Computed values

Formula	Space group	Case	Method	Remark	Highest phonon wavenumber at q = 0 (without LO–TO splitting) [cm^-1]
Cs2PbBrI3	Immm	+1.6% biaxial strain in the (001) plane	PBEsol	without LO-TO splitting	94
N2NbY	P6_3/mmc, No. 194	+4.5% biaxial strain in the (0001) plane	PET-OMAD-S (machine-learned potential)	without LO-TO splitting	603
LiPd2Pt	P4/mmm, No. 123	-	HSEsol	without LO-TO splitting	368
AlHf2Si2	Immm, No. 71	-	HSE06	without LO-TO splitting	453
AgCa2Pd3	R-3m, No. 166	-	MACE-MPA-0 (machine-learned potential)	without LO-TO splitting	215
1T-TaTe2	P-3m1, No. 164	-	LDA+SOC	without LO-TO splitting	219
AlO4V	C2/m, No. 12	-	PET-MAD-S 1.6 (machine-learned potential)	without LO-TO splitting	949
Mg3TiAg4	P4/mmm	-	MACE-MPA-0 (machine-learned potential)	without LO-TO splitting	233
AlAs3Ga2	P3m1, No. 156	+3.6% biaxial strain in the (0001) plane	GFN1-xTB (tight binding)	without LO-TO splitting	331
AlGa2InSb4	P3m1, No. 156	-	LDA	without LO-TO splitting	320
BaO6Pd2Ra	P3m1, No. 156	-	PET-MAD-S 1.6 (machine-learned potential)	without LO-TO splitting	586
Al2S2Se	I4_1md, No. 109	-	PBEsol	without LO-TO splitting	499
PbSSeZn	P6_3mc, No. 186	-	PBEsol	without LO-TO splitting	304
Ti2W	I4/mmm, No. 139	+3% biaxial strain in the (001) plane, other dimensions held	vdW-DF2	without LO-TO splitting	244
NbPt3	Pm-3m, No. 221	-	HSE06	without LO-TO splitting	165
Cu2GaInSe4	I-42m, No. 121	-	PBEsol	without LO-TO splitting	249
Al2HfTa	Cmmm, No. 65	-	PBEsol	without LO-TO splitting	322
inverse perovskite InNTi3	-	+4.5% uniaxial strain along [001]	PBEsol	without LO-TO splitting	634
Cd2Te7Zn5	R3m, No. 160	-	Stillinger-Weber (force field)	without LO-TO splitting	273
SeTeTi	P6_3mc, No. 186	-	rVV10	without LO-TO splitting	285
Ta4CN	C2/m	-	r2SCAN	without LO-TO splitting	661
CoGe4Pd	R-3m, No. 166	-1% biaxial strain in the (0001) plane	PBEsol	without LO-TO splitting	244
GaVO4	I41/amd	on the lattice of ScVO4	r2SCAN+D3(BJ)-ATM	without LO-TO splitting	843
Cd3HgSe3Te	P3m1, No. 156	-	PBEsol	without LO-TO splitting	186